Calculated properties

- CO2 adsorbed on the clean Co(0001) surface, coverage 1.19 per nm², intact: r2SCAN+rVV10 shortest adsorbate-surface O(ads)···Co(surf) contact (non-bonded) 3.14 Å, largest C-O bond length change upon adsorption 0.002 Å